DFT results

Within DFT (LDA), Sr2SnP2 [Cmc21, #36] is found to have an orientationally averaged effective hole mass (harmonic average) of 0.292 m0.
Within DFT (LDA), SrCa2Te3 [P-3m1, #164] is found to have an orientationally averaged effective hole mass (harmonic average) of 0.307 m0.
Sn4Ge4SeS3Te4 [Cm, #8] was studied in r2SCAN+rVV10, where its orientationally averaged effective hole mass (harmonic average) equals 0.261 m0 and its mixing energy relative to SnGeSTe and SnGeSeTe in the Pm structure equals 3.129 meV atom⁻¹.
Within DFT-r2SCAN, an atomically thin sheet of TaGaOCl4 [C2, #5] (3 layers) is found to have an orientationally averaged effective hole mass (harmonic average) of 0.652 m0.
Within DFT (LDA), C8N4H24BrCl [P21, #4] (remark: doubtful) is found to have an orientationally averaged effective hole mass (harmonic average) of 3.835 m0.
Within DFT-r2SCAN, Y2CuAgSe4 [Pm] is found to have an orientationally averaged effective hole mass (harmonic average) of 0.468 m0, a Hill shear modulus of 21.22 GPa, a Young's modulus (Voigt–Reuss–Hill average) of 56.27 GPa, a mixing energy relative to YCuSe2 and YAgSe2 in the P2/m structure of 13.33 meV atom⁻¹, a Poisson's ratio νH in the Hill approximation of 0.326 and a polycrystalline longitudinal sound velocity of 3.831 km s⁻¹.
Within r2SCAN+SOC, Pb2Cd2S3Te [Cm, #8] (remark: doubtful) is found to have an orientationally averaged effective hole mass (harmonic average) of 0.570 m0.
Within DFT-r2SCAN, a sheet of ScSe2 [P-1] (3 layers) is found to have an orientationally averaged effective hole mass (harmonic average) of 1.252 m0.